Computed values

crystal	case	method	magnetic moment [μ_B/atom]
Fe₂PtAu	(110) film, about 8 Å thick, with Cu for the outermost Au	DFT (PBEsol)	1.59